DFT results

gaseous C2H6, name: ethane
functional: binary-encounter-Bethe (BEB) theory on Hartree-Fock orbitals with an ωB97M-V threshold
total electron ionization (EI) cross-section maximum: 6.13 Å²

am-Al2O3 with a surface OH concentration of 7.2 per nm², Hf atom (bonded to 4 F, and to 3 O of the surface) of intact adsorbed HfF4, 0.90 nm⁻² coverage
functional: r²SCAN on r²SCAN+rVV10 geometries
remark: one small patch, and a learned potential made the glass; the surface is metastable, as it has a lower form; a bond of the surface opens
ground-state partial charge on Hf from Bader analysis: 2.75 e
Bader charge on Hf in the core-hole state, including the charge of the hole: 2.97 e
screening electrons gained by the adsorbate with the core hole (Bader count, which overstates charge transfer): 0.32

the reactant complex of the gas-phase ligand exchange Mo(CH2CHCH2)Cp(CO)2 + AlCl3 → MoCpCl(CO)2 + Al(CH2CHCH2)Cl2, singlet
functional: PBE0-D3(BJ)//ωB97X-D3(BJ)
remark: not checked against measurements
ΔH(298 K) relative to separated reactants: -103.4 kJ mol⁻¹

gas-phase dissociation SnCl2(NEt2) → SnCl2 + NEt2
functional: r²SCAN-D4//ωB97X-D3(BJ)
remark: not checked against measurements
BDE(0 K): 1.08 eV

bare Mo(110), MoOF4 adsorbed on a full inhibitor layer of (dimethylamino)trimethylsilane (bound by SiMe3(NMe2) → SiC5H14N* + ½ H2; 2.0 per nm²), less one molecule per cell,, 1.54 nm² cell, gas at 10 Pa
functional: transition-state theory on optB88-vdW//r²SCAN+rVV10
remark: not checked against measurements; with estimated vibrations
log10(θ) at adsorption-desorption equilibrium for the intact molecule, 400 °C, reactions ignored: 0.0

a-In–Ga–Zn–O with cation ratio In:Ga:Zn = 2:3:1, O atom (bonded to 1 In and 2 Ga; 3.50 Å from the defect) at an O vacancy holding one H (charge -1; as H on metal; the missing O was bonded to 2 In and 1 Ga; nearest metals Ga at 1.8 Å, In at 2.2 Å, In at 2.2 Å, Ga at 3.4 Å and In at 3.5 Å)
functional: HSE06 on r²SCAN geometries
remark: such values missed their lab check; a learned potential made the glass; it may ionize in a larger cell; metals trap two of the electrons, and in HSE06 such forms are almost never as stable as charge +1; includes a lasting rearrangement of the glass
¹⁷O quadrupole coupling constant (C_Q): 5.96 MHz

the aqueous cleavage of the Si-Si bond of Si(SiH3)(SnH3)(OH)-SiH3 (a cluster model of SiGeSn) by HF2⁻, 3 further explicit waters, etchant at 1 mol/L, an alternative to the lowest path found, associative path
functional: PBE0-D3(BJ)/SMD//B3LYP-D4
remark: this method missed its lab check; rough, as a constrained structure stands in for a saddle
ΔG‡(25 °C, largest rise from reactants or any earlier minimum): 97.5 kJ mol⁻¹

dissociative attachment process e + AsI3 → I + AsI2⁻ in the gas phase
functional: B2GP-PLYP-D3(BJ)//ωB97X-D3(BJ)
remark: not checked against measurements; a ground state's spin is unsure
thermochemical threshold Eth(0 K): -0.12 eV

NiCl2(10-14) surface, reaction Ni(CF3COO)* + Cl* + CF3COOH(g) → Ni(CF3COO)2* + HCl(g) at a top Ni atom (originally bonded to 5 Cl), surface area of 1.44 nm² per cell
functional: rev-vdW-DF2//r²SCAN+rVV10
remark: not checked against measurements
reaction energy of the ligand uptake step: 0.33 eV

gas-phase dissociative ionization e⁻ + nPrNH2 → nPr + NH2⁺ + 2 e⁻, parent molecule: propylamine
functional: ωB97M-V//ωB97X-D3(BJ)
thermochemical threshold Eth(0 K): 14.71 eV

cyclo-[CH(SiH3)CHCHCHCH] on Si-terminated TaSi2(10-12)
functional: r²SCAN+rVV10//rev-vdW-DF2
remark: the same calculation in rev-vdW-DF2 missed its lab check on binding energies; an adsorbed state has a lower form, perhaps behind a barrier; some starts fell apart, so it may be short-lived
harmonic ΔG_ads at 200 °C, 10 Pa: 0.09 eV
harmonic ΔG_ads at 300 °C, 10 Pa: 0.39 eV
harmonic ΔG_ads at 400 °C, 10 Pa: 0.68 eV

bare (0001) face of ruthenium, reaction Ru(tmm)(CO)3 → Ru(tmm)(CO)2* + CO* (Ru(tmm)(CO)3 = tricarbonyl(trimethylenemethane)ruthenium) at a full inhibitor layer of thiophene (bound by thiophene → C4H4S*; 2.5 per nm²), less one molecule per cell,, A = 1.57 nm² per cell
functional: optB88-vdW//r²SCAN+rVV10
remark: not checked against measurements; from a constrained structure, not a true saddle; the inhibitors move aside, over an unknown barrier; the top may be a constrained point on the way into the layer
saddle-point energy relative to the isolated reactants: -0.25 eV
increase in TS energy caused by the inhibitor, relative to the uninhibited surface, each at its best site: 2.90 eV